## Sc₆Al₃GaN₁₀ (space group Amm2)
GGA-PBE results
average volume per atom: 11 Å^3/atom

## MnS (space group R-3m), neutral S vacancy, supercell size: 28 atoms
GGA-PBEsol results
average displacement of first-nearest-neighbor atoms away from the defect site: -0.237 angstrom
max. displacement of host atoms: 0.644 angstrom

## PdNiAg₂ (space group Pmmm)
GGA-PBE results
Fermi-surface average of vF: 3.120 10⁵ m/s
GH: 37.45 GPa
polycrystalline Young's modulus (Hill): 102.2 GPa
largest local spin magnetic moment μ_spin: 0.419 μB
νH: 0.365
longitudinal wave velocity of the polycrystalline aggregate: 4.145 km/s

## Janus SnSSe (space group P3m1), 2D sheet, number of layers: 1
HSE06@PBE results
remark: doubtful
VBM depth below vacuum: 6.8 eV

## SnF₂ (space group P4₁2₁2), (001) slab, d_slab = 6.4 Å
GGA-PBE results
E_surf: 0.3 J m⁻²

## PtAu (space group P4/mmm), (101) slab, d_slab = 9.1 Å
GGA-PBE results
density of states within about 0.2 eV of the Fermi energy: 0.950 states/eV per atom

## MnS₂ (space group Pa-3), (001) slab, d_slab = 8.2 Å
GGA-PBEsol results
remark: doubtful
density of states within about 0.2 eV of the Fermi energy: 0.461 states/eV per atom
spin polarisation near the Fermi level: -3.05 %
largest local spin magnetic moment μ_spin: 2.686 μB

## HgZn3S4 (space group Pm), neutral S vacancy (site 3 of 4), under +2% of biaxial strain in the (010) plane ({11-20} on the underlying hexagonal axes), 32-atom cell, from the pure elements
LDA results
remark: doubtful: it includes the strain energy of another functional's geometry
formation energy: 4.1 eV